When Na2AcScTe4 (P2/m, No. 10) is calculated with r²SCAN+rVV10, the electron effective mass is 0.71 m0. When Ra2CeAmO6 (Fm-3m) is calculated with r2SCAN meta-GGA, the electron effective mass is 12.00 m0. When Pa2O4S (R-3m, No. 166) is calculated with r2SCAN meta-GGA, the electron effective mass is 3.60 m0. We ran r²SCAN+rVV10 on K2C6O4Br2·2H2O (P21/c, No. 14) and found that its electron effective mass is 27.00 m0. We ran r2SCAN meta-GGA on GeIrSe (P21/c, No. 14) and found that its electron effective mass is 0.52 m0. When Cs2SnP2Se6 (P21/c, No. 14) is calculated with r²SCAN+rVV10, the electron effective mass is 1.50 m0. When C18H10N4 (C2/c, No. 15) is calculated with r²SCAN+rVV10, the electron effective mass is 2.90 m0. When BaCu4TiO(PO4)4 (P4/nmm, No. 129) is calculated with r2SCAN meta-GGA, the electron effective mass is 6.40 m0. We ran r2SCAN meta-GGA on AgBiIn4S8 (R3m, No. 160) and found that its electron effective mass is 0.24 m0. When Pu(OH)2Br (P21/m, No. 11) is calculated with r2SCAN meta-GGA, the electron effective mass is 7.30 m0. We ran r²SCAN+rVV10 on Cs3AcV2S8 (P-3m1, No. 164) and found that its electron effective mass is 1.80 m0. When AcCrPuO6 (P-31c, No. 163) is calculated with r2SCAN meta-GGA, the electron effective mass is 46.00 m0. We ran r²SCAN+U on Cs2CoU3O12 (R-3m, No. 166) and found that its electron effective mass is 25.00 m0. When Na2ScPuO6 (R-3, No. 148) is calculated with r2SCAN meta-GGA, the electron effective mass is 4.60 m0. We ran r2SCAN meta-GGA on Na2BaPbO4 (I-42m, No. 121) and found that its electron effective mass is 0.53 m0. When CuInTeS (I212121) is calculated with r²SCAN+rVV10, the electron effective mass is 0.07 m0. We ran r²SCAN+rVV10 on VOF3 (Pc, No. 7) and found that its electron effective mass is 5.80 m0. When Rb2HgAuCl6 (C2/m, No. 12) is calculated with r²SCAN+rVV10, the electron effective mass is 2.50 m0. When LiZrIrGe (F-43m, No. 216) is calculated with r2SCAN meta-GGA, the electron effective mass is 0.82 m0. We ran r²SCAN+U on CoF3 (I4/mcm, No. 140) and found that its electron effective mass is 30.00 m0. We ran r²SCAN+rVV10 on Rb2LiLuBr6 (Fm-3m, No. 225) and found that its electron effective mass is 1.50 m0. When Li6RuN4 (P42/nmc, No. 137) is calculated with r2SCAN meta-GGA, the electron effective mass is 3.10 m0. When C15H11N3O6 (P-1, No. 2) is calculated with r²SCAN+rVV10, the electron effective mass is 46.00 m0. We ran r²SCAN+rVV10 on GeVSe3 (P-1, No. 2) and found that its electron effective mass is 6.00 m0. We ran r²SCAN+rVV10 on HgCdS2 (Pmn21) and found that its electron effective mass is 0.10 m0. We ran r2SCAN meta-GGA on In2O3 (R-3, No. 148) and found that its electron effective mass is 0.22 m0. In the lab, In2O3 (Ia-3) shows an electron mass of 0.3 m_e (crystalline). When SrCu2O4 (I41/a, No. 88) is calculated with r2SCAN meta-GGA, the electron effective mass is 5.30 m0. We ran r²SCAN+rVV10 on Rb2TlInCl4 (P2/m, No. 10) and found that its electron effective mass is 0.51 m0. We ran r²SCAN+rVV10 on wurtz-stannite AgCd2GaSe4 (Pmn21, No. 31) and found that its electron effective mass is 0.11 m0. When RbCaRuCl6 (P312) is calculated with r²SCAN+rVV10, the electron effective mass is 50.00 m0. We ran r²SCAN+rVV10 on C13H14N2O3 (P-1, No. 2) and found that its electron effective mass is 15.00 m0. We ran r²SCAN+rVV10 on C14H14CoN2O8 (P-1, No. 2) and found that its electron effective mass is 2.40 m0.